DFT results

Formula	Functional	Remark	Energy splitting to the next level [meV]
Si with 7×10¹³ cm⁻³ B at −0.6% strain	VASP (PBEsol)	the next with an even envelope	15.6